Calculated properties

1. tetragonal MoCoNiCu (100) surface (#119), 5.4 Å thin film: DFT (PBE) work function Φ 4.63 eV